Ni2GeSe4 [Fd-3m, no. 227] by HSE06 (remark: doubtful: the run may have ended in a false, metastable or unconverged electronic or spin state) → formation energy per atom -0.21 eV/atom
V5Te4 [I4/m, no. 87] by HSE06 (remark: doubtful) → maximum atom-resolved spin moment 1.261 μB
CaN6 [Fddd, no. 70], -2.4% (100) biaxial strain by PBEsol (remark: doubtful) → direction-averaged hole mass m_h (harmonic mean) 4.486 m0
InMn2Rh3 [P4/mmm, no. 123], +1.6% [001] uniaxial strain, lateral dimensions fixed by LDA (VWN) → magnetic moment 1.37 μB/atom